Calculated properties

Zr8Ge3Si12P(001) slab (space group Pmm2), slab: large / r²SCAN / adsorption energy of H by r2SCAN: -0.66 eV / adsorption energy of S by r2SCAN: -1.41 eV / adsorption energy of H less that of S by r2SCAN: 0.75 eV
FeB(0001) slab (space group R-3m), slab: large / r²SCAN / adsorption energy of H by r2SCAN: -0.43 eV
Rh7In3Sn6 (space group P-31m), (10-10) surface, slab: large / r²SCAN / adsorption energy of H by r2SCAN: -0.19 eV / adsorption energy of S by r2SCAN: -0.70 eV / adsorption energy of H less that of S by r2SCAN: 0.51 eV
CuRu2Cl6(010) slab (space group Cm), slab: large / r²SCAN / adsorption energy of H by r2SCAN: -0.43 eV / adsorption energy of CO by r2SCAN: -2.63 eV / adsorption energy of H less that of CO by r2SCAN: 2.20 eV
Sc5Hf6N12 (space group Cmcm), (001) surface / r²SCAN / adsorption energy of H by r2SCAN: -0.61 eV
VFe5CoPd(001) slab (space group P4/mmm), slab: large / r²SCAN / adsorption energy of H by r2SCAN: -0.56 eV / adsorption energy of N by r2SCAN: -1.52 eV / adsorption energy of H less that of N by r2SCAN: 0.96 eV
HfZrN(10-11) slab (space group P3m1) / r²SCAN / adsorption energy of H by r2SCAN: -1.49 eV
MgNiPt4Zn4(001) slab (space group P21/m), slab: large / r²SCAN / adsorption energy of H by r2SCAN: -0.60 eV / adsorption energy of S by r2SCAN: -1.39 eV / adsorption energy of H less that of S by r2SCAN: 0.79 eV